Computed values

When ordered Mg0.25Zn0.75LaSn in C2/m is calculated with r2SCAN, the density of states within about 0.4 eV of the Fermi level is 0.480 states/eV per atom, the shear modulus (Hill average) is 32.91 GPa, the Young's modulus (Hill average) is 82.53 GPa, the energy of mixing from MgLaSn and ZnLaSn in the I4/mmm structure is 3.539 meV/atom, the Poisson's ratio (Hill average) is 0.254 and the longitudinal speed of sound in a polycrystal is 3.950 km/s.